Computed values

With rev-vdW-DF2, we obtain for N adatom on Mo(110) precovered with 8.9 Cl atoms per nm² (1.12 nm² of surface per periodic cell) (remark: the layer rearranges into a higher form than its reference, and a lower one may exist) a d_min(N–Mo), adsorbate N to surface Mo of 2.01 Å.